DFT results

Within DFT-HSE06, monoclinic C$_4$H$_7$BrINTe$_2$ (Cc) (at 9 GPa) is found to have a longest I bond length in the first coordination shell of 2.990 Å and a (V − V$_0$)/V$_0$ of -34.69 %.

triclinic C$_{30}$H$_{15}$IN$_9$ (P1) (at 4 GPa) was studied in rVV10, where its longest I bond length in the first coordination shell equals 2.090 Å and its (V − V$_0$)/V$_0$ equals -16.53 %.

Within HSE06+D3, B2Br3I3 (Pm) (at 8 GPa) is found to have a longest I bond length in the first coordination shell of 2.085 Å and a (V − V$_0$)/V$_0$ of -38.32 %.